Calculated properties

an α-In2Se3-type monolayer of Ga2Se3, at -2% biaxial strain, in a form with sixfold metals and the middle anion centred (AbCaB), on the polar form's lattice; PBEsol (remark: not checked against measurements; the gap closes away from the polar form, so it's sensitive to the k-mesh); total-energy difference E − E(polar): 262.75 meV per 5-atom cell
an α-In2Se3-type monolayer of In2S3, at -1% biaxial strain, in a form with sixfold metals and the middle anion moved towards a lower metal, on the polar form's lattice; r²SCAN+rVV10 (remark: not checked against measurements); total-energy difference E − E(polar): -54.79 meV per 5-atom cell
monolayer α-In2Se3, at +2% biaxial strain, in a form with sixfold metals and the middle anion centred (AbCaB), on the polar form's lattice; HSE06 on r²SCAN+rVV10 geometries (remark: not checked against measurements); total-energy difference E − E(polar): 285.67 meV per 5-atom cell